Be3Ni2Co2Si (No. 166) was studied in r2SCAN, where its formation energy equals -0.5 eV per atom. Mg3SbAs (C2/m) was studied in r2SCAN+rVV10, where its formation energy equals -0.6 eV per atom. TlAg2AlS4 (I-4) was studied in r2SCAN+rVV10, where its formation energy equals -0.5 eV per atom. Sn2Rh2La (No. 129) was studied in r2SCAN, where its formation energy equals -0.8 eV per atom. La2GaGe2 (C2/c) was studied in r2SCAN, where its formation energy equals -0.8 eV per atom. Ca2RbBrF4 (No. 99) was studied in r2SCAN+rVV10, where its formation energy equals -3.6 eV per atom. Experimentally, FeSb2 (Pnnm) has a formation enthalpy of -15.1 kJ/mol (298 K). FeSb2 (No. 140) was studied in r2SCAN, where its formation energy equals 0.2 eV per atom. IrYbAs (No. 189) (non-spin-polarized) was studied in r2SCAN, where its formation energy equals -1.0 eV per atom.